Computed values

Ni4Ga3Sb (Im-3m) by r2SCAN+rVV10 -> E$_{form}$ -0.17 eV per atom
ordered AlSb$_{0.5}$As$_{0.5}$ (P-4m2) by r2SCAN meta-GGA -> r2SCAN-calculated ε$_{inf}$ 9.35